DFT results

Crystal, Case, Functional, Remark, ¹⁷O C_Q [MHz], Quadrupolar asymmetry
amorphous InGaZnO4 with a low mass density of 5.53 g cm⁻³, "O atom (bonded to 1 In, 1 Ga and 2 Zn; 3.78 Å from the defect) at interstitial H (charge +1; as a hydroxyl; nearest metals Zn at 2.4 Å, Zn at 2.5 Å, Zn at 2.7 Å, In at 3.1 Å and Ga at 3.4 Å)", r2SCAN, "such values missed their lab check; a learned potential made the glass; includes a lasting rearrangement of the glass; the sign means little, as η is near 1", -3.01, 0.94